Computed values

crystal	system	theory	remark	monolayer thickness (top atom of the uncoated surface to top atom of the molecules, excluding H) [Å]
bare Pd(111) substrate	ordered monolayer of the thiol C6H6S (R-SH → RS* + ½ H2, R = phenyl), 5.09 × 10¹⁴ molecules/cm², 2 per cell	rev-vdW-DF2	this kind of calculation missed its lab check; r2SCAN+rVV10's magnetism here may be an artefact	6.0